## gallium nitride, complex of tin replacing gallium and the gallium vacancy, charge +1, spin 3/2, about Cs symmetry, nucleus: Ga with 4 N at 1.92 to 1.95 Å, 3.91 Å from the atom with the most spin, mean of 2 alike
PBEsol on HSE06 geometries results
remark: the ground state is unsure; the isotropic part lacks core polarization
isotropic ⁶⁹Ga hyperfine coupling a: -29.6 MHz
axial ⁶⁹Ga hyperfine coupling b (A∥ = a + 2b): -0.67 MHz